- TiPb2O6 [P-31m, no. 162]: LDA (remark: doubtful) average high-frequency dielectric constant 8.414, directionally averaged long-wavelength refractive index 2.901